DFT results

According to PBE+D3(BJ), BaCO<sub>3</sub> (barium carbonate) (R3m) (uniaxial strain ∥ [0001]: +3%) has an energy difference ΔE with respect to the unstrained lattice of 0.725 meV atom⁻¹ and an applied uniaxial stress (σ > 0 for tension) of 0.721 GPa.